First-principles data

DFT-PBE run on RuBiO3 in R3c finished: mean density of states in a window of roughly ±0.2 eV centred on E_F = 0.695 states/eV per atom
r2SCAN+rVV10 run on Ge2GaSbTe5 in R3m (remark: doubtful) finished: mean density of states in a window of roughly ±0.2 eV centred on E_F = 0.330 states/eV per atom
MS2 run on NbSi4CGe4 in R3m finished: mean density of states in a window of roughly ±0.2 eV centred on E_F = 0.377 states/eV per atom
DFT-PBEsol run on Ga3YB3 in R3m finished: mean density of states in a window of roughly ±0.2 eV centred on E_F = 0.293 states/eV per atom
DFT-PBE run on Co6FeMn in P4/mmm finished: mean density of states in a window of roughly ±0.2 eV centred on E_F = 1.459 states/eV per atom, spin polarization near E_F = -13.69 %, maximum site-projected spin moment = 2.550 μ_B
DFT-PBE run on Al6WTi in C2/m, using the TiWGa6 cell parameters finished: mean density of states in a window of roughly ±0.2 eV centred on E_F = 0.247 states/eV per atom
DFT-PBE run on Ni2SiGe in Pmc21 finished: mean density of states in a window of roughly ±0.2 eV centred on E_F = 0.276 states/eV per atom
LDA+SOC run on ZrTe2 in P-3m1, -1% (0001) biaxial strain finished: mean density of states in a window of roughly ±0.2 eV centred on E_F = 0.378 states/eV per atom, average electron speed at the Fermi level = 5.150 10⁵ m/s
RPBE run on PtLi2C2 in P-3m1, +1% strain applied along the [11-20] axis finished: mean density of states in a window of roughly ±0.2 eV centred on E_F = 0.017 states/eV per atom
DFT-PBE run on InAg2Ge in Fm-3m, using the Ni2InGe cell parameters finished: mean density of states in a window of roughly ±0.2 eV centred on E_F = 0.467 states/eV per atom, average electron speed at the Fermi level = 8.363 10⁵ m/s
DFT-PBEsol run on LiNiOS in R3m, at 8 GPa finished: mean density of states in a window of roughly ±0.2 eV centred on E_F = 0.522 states/eV per atom, average electron speed at the Fermi level = 2.953 10⁵ m/s
DFT-PBEsol run on Mn2PtCu in F-43m (remark: not the ground state; doubtful) finished: mean density of states in a window of roughly ±0.2 eV centred on E_F = 0.555 states/eV per atom, spin polarization near E_F = 46.37 %
DFT (LDA) run on Ge4S4Te3Se, nanosheet finished: mean density of states in a window of roughly ±0.2 eV centred on E_F = 0.471 states/eV per atom
DFT-PBEsol run on Ti2Hf2CN in Pm finished: mean density of states in a window of roughly ±0.2 eV centred on E_F = 0.562 states/eV per atom
LAK run on W3GeSi5 in Fmm2 (remark: doubtful) finished: mean density of states in a window of roughly ±0.2 eV centred on E_F = 0.065 states/eV per atom
DFT (LDA) run on Ni2Co4Ru in Cm, +0.8% (010) biaxial strain finished: mean density of states in a window of roughly ±0.2 eV centred on E_F = 1.410 states/eV per atom, spin polarization near E_F = -22.04 %, maximum site-projected spin moment = 1.440 μ_B